Simulation summary

crystal; symmetry; case; method; remark; result
Ta3C2; R3m; -; GGA-PBE; -; "elastic stiffness c33 467.4 GPa; elastic stiffness c44 109.9 GPa; ν_VRH 0.286; aggregate compressional wave velocity VP 5.556 km s⁻¹; transverse wave speed cT in a polycrystalline solid 3.042 km s⁻¹; elastic Debye temperature θD 430.1 K"
InGaS3; R3c; -; GGA-PBE; -; ΔEf -0.49 eV per atom
PdWSi; Pnma; -; r²SCAN; doubtful: it includes the strain energy of another functional's geometry; ΔEf -0.17 eV per atom
ordered Cd0.5Zn0.5Se; Pmc21; -; GGA-PBE; without LO-TO splitting; highest Γ-point phonon frequency 202 cm⁻¹
Re2LaSiC; Cmcm; -; SevenNet-l3i5 (machine-learned potential); -; compression modulus 201 GPa
tungsten(IV) telluride; -; free-standing 2D crystal, -1.5% uniaxial strain along the shortest lattice vector; SCAN; -; E_vac − E_CBM 3.52 eV
ordered W0.5Mo0.5S1.25Se0.75; -; free-standing 2D crystal, +3.6% in-plane uniaxial strain perpendicular to the shortest lattice vector; r²SCAN; -; "a-axis length 3.210 angstrom; cell length b 11.60 angstrom; avg. NN distance rNN 2.441 angstrom; separation of the outermost nuclei along the surface normal 3.273 angstrom; smallest first-neighbour distance of selenium 2.522 angstrom; distance from selenium to the furthest atom in its first coordination sphere 2.569 angstrom"
TaMg7; Fm-3m; +3% axial strain in the [001] direction; MACE-MPA-0 (machine-learned potential); -; "elastic strain energy 1.783 meV per atom; longitudinal stress in uniaxial tension (+) or compression (−) 0.969 GPa"
Mn6BP; C2; -; GGA-PBE; -; highest spin moment of any atom 1.840 μB
NbW3Se5Te3; Cm; +1% biaxial strain in the (100) plane; rev-vdW-DF2; doubtful; N(E) within ~0.4 eV of EF 0.307 states/eV per atom
ordered In0.75Ga0.25Sb0.25As0.75; Pmm2; -; MACE-MPA-0 (machine-learned potential); -; ΔEf -0.22 eV per atom
ordered Ta1.6Nb0.4Si; C2/m; -; GGA-PBE; -; calculated VBM–CBM gap 0.00 eV
ordered AlSe0.5S0.5; P-6m2; (0001) plane strained biaxially by +1.6%; HSE06@PBE; -; calculated VBM–CBM gap 1.84 eV
AlB2-type tantalum diboride; P6/mmm; (0001) plane strained biaxially by +0.75%; GGA-PBEsol; -; lowest q = 0 optical phonon frequency ν_opt (minus sign if imaginary) 403.9 cm⁻¹
In5GaSb6; Pm; -; PET-OMat-S (machine-learned potential); -; compression modulus 40 GPa
Ti2SrPbO6; Pmm2; -; GGA-PBE; -; elastic Debye temperature θD 357.9 K